## Rh3Be4 (I4/mmm)
r²SCAN results
magnetic moment: 0.0 μB/atom